Simulation summary

formula & symmetry & case & theory & remark & result \\
\hline
orthorhombic Na₂Pd₃O₄ & Immm & uniaxial [001] strain of +2%, laterally clamped & BLYP & - & calculated smallest direct gap 0.186 eV \\
Cu4Zn2Si2Se5S3 & P1 & +4.5% shear strain between [001] and [100] & PBEsol & doubtful & mean electronic relative permittivity 8.813; long-wavelength refractive index (mean over directions) 2.969 \\